{"formula": "Zr3InN2", "sg": "P63/mmc", "case": "O(N), 1/12 substitution", "xc": "HSE06 hybrid DFT", "mean density of states in a window of roughly ±0.4 eV centred on EF [states/eV per atom]": 0.350}